DFT results

With MACE-MPA-0 (machine-learned potential), we obtain for V_Fe^{0} in FePd3 (I4/mmm, no. 139) (in the iron-rich limit, using a cell of 32 atoms) an energy of formation of 1.67 eV.